Relaxed structures from a DFT study of a free-standing (010) film of 6 cation layers cut from monoclinic (P21/c) HfO2; with 1 × (3 O replaced by 2 N) on each face per 26 Å² cell

They can include metastable forms, forms that only their symmetry keeps from distorting, and reference structures, such as a clean host or a free molecule. Many lattices were held, and may come from another functional. Learned potentials proposed many of the starting structures, and made any amorphous part.

A film (12 Hf, 4 N and 18 O atoms), relaxed in r2SCAN+rVV10:
34
Lattice="5.0868 0 0 0.8486 5.1799 0 0 0 29.4" pbc="T T F"
O 3.865 5.16 6.983
O 5.426 2.22 7.74
Hf 2.085 1.366 8.061
Hf 4.404 3.841 8.373
N 3.094 2.596 9.389
N 2.302 0.082 9.535
O 5.615 4.465 9.803
Hf 3.794 1.027 10.698
Hf 2.186 4.071 10.932
O 0.548 0.881 11.575
O 3.196 2.498 12.08
O 3.658 5.087 12.171
O 0.901 3.466 12.542
Hf 1.61 1.544 13.18
Hf 4.264 3.677 13.627
O 4.964 1.754 14.213
O 2.259 0.118 14.647
O 2.683 2.708 14.753
O 5.389 4.344 15.188
Hf 3.84 1.087 15.773
Hf 2.035 4.134 16.22
O 0.477 0.877 16.859
O 3.234 2.497 17.229
O 3.62 5.088 17.32
O 0.973 3.471 17.825
Hf 1.763 1.482 18.468
Hf 4.219 3.617 18.702
O 5.192 1.875 19.596
N 2.727 2.672 19.866
N 2.671 0.006 20.011
Hf 3.981 1.252 21.028
Hf 2.512 3.957 21.339
O 5.853 4.811 21.661
O 3.445 2.572 22.417

A film (12 Hf, 4 N and 18 O atoms), relaxed in r2SCAN+rVV10:
34
Lattice="5.0868 0 0 0.8486 5.1799 0 0 0 29.2" pbc="T T F"
O 3.335 5.015 6.978
O 5.424 2.333 7.352
Hf 4.347 3.772 8.131
Hf 1.501 1.003 8.185
N 0.828 4.861 9.126
N 2.95 2.46 9.208
O 3.42 5.036 9.575
Hf 3.873 1.041 10.509
Hf 2.117 4.013 10.699
O 0.643 0.912 11.33
O 3.233 2.516 11.909
O 3.685 5.111 12.018
O 0.892 3.47 12.278
Hf 1.677 1.534 12.992
Hf 4.277 3.688 13.425
O 5.009 1.754 14.003
O 2.293 0.123 14.476
O 2.715 2.712 14.552
O 5.437 4.346 14.977
Hf 3.893 1.088 15.572
Hf 2.074 4.136 16.029
O 0.517 0.874 16.669
O 3.277 2.497 17.028
O 3.665 5.087 17.127
O 1.016 3.469 17.632
Hf 1.811 1.479 18.274
Hf 4.262 3.614 18.506
O 5.238 1.872 19.4
N 2.772 2.669 19.671
N 2.721 0.002 19.818
Hf 4.031 1.249 20.834
Hf 2.561 3.954 21.146
O 0.818 4.815 21.473
O 3.499 2.573 22.222
